film of titanium disilicide (021) [Cmcm] on orthorhombic SrCaGe(100)
functional: r²SCAN+rVV10
remark: this method failed a lab check: work of separation
work of interfacial separation: 1.21 J m⁻²